Simulation summary

When rhombohedral BiSbTeSe2 in R3m, No. 160 (carriers: electrons, per-atom: 0.05) is calculated with r²SCAN (remark: the doped crystal may be unstable), the r2SCAN superconducting transition temperature at a doping of 0.05 electrons per atom is 1.2 K, the r2SCAN-based critical temperature for superconductivity in anisotropic theory under n-type doping of 0.05 electrons per atom is 1.2 K, the r2SCAN electron-phonon coupling constant λ at a doping of 0.05 electrons per atom is 0.56 and the logarithmic average phonon frequency ω_log at a doping of 0.05 electrons per atom in r2SCAN is 7.0 meV. We ran r²SCAN on orthorhombic InSbSe in Pnma, No. 62 (carriers: electrons, per-atom: 0.05) and found that its r2SCAN superconducting transition temperature at a doping of 0.05 electrons per atom is 4.5 K, its r2SCAN-based critical temperature for superconductivity in anisotropic theory under n-type doping of 0.05 electrons per atom is 5.0 K, its r2SCAN electron-phonon coupling constant λ at a doping of 0.05 electrons per atom is 0.86 and its logarithmic average phonon frequency ω_log at a doping of 0.05 electrons per atom in r2SCAN is 7.4 meV. When diamond cubic silicon (carriers: electrons, per-atom: 0.05) is calculated with r²SCAN, the r2SCAN superconducting transition temperature at a doping of 0.05 electrons per atom is 0.0 K, the r2SCAN-based critical temperature for superconductivity in anisotropic theory under n-type doping of 0.05 electrons per atom is 0.0 K, the r2SCAN electron-phonon coupling constant λ at a doping of 0.05 electrons per atom is 0.17 and the logarithmic average phonon frequency ω_log at a doping of 0.05 electrons per atom in r2SCAN is 27.9 meV. Measurements on Si (cubic, Fd-3m) find a superconducting temperature of 0.35 K (heavily boron-doped, above solubility limit). We ran r²SCAN on rhombohedral SbSiTe3 in R-3, No. 148 (carriers: electrons, per-atom: 0.05) and found that its r2SCAN superconducting transition temperature at a doping of 0.05 electrons per atom is 9.9 K, its r2SCAN-based critical temperature for superconductivity in anisotropic theory under n-type doping of 0.05 electrons per atom is 10.1 K, its r2SCAN electron-phonon coupling constant λ at a doping of 0.05 electrons per atom is 1.60 and its logarithmic average phonon frequency ω_log at a doping of 0.05 electrons per atom in r2SCAN is 6.1 meV.